| compound | symmetry | functional | volume [Å³ per atom] |
|---|---|---|---|
| BaMg₂Sn₂ | P4/nmm, no. 129 | r2SCAN meta-GGA | 29.4 |
| La₆PdPt₃Ge₄ | C2, no. 5 | DFT (PBEsol) | 24.5 |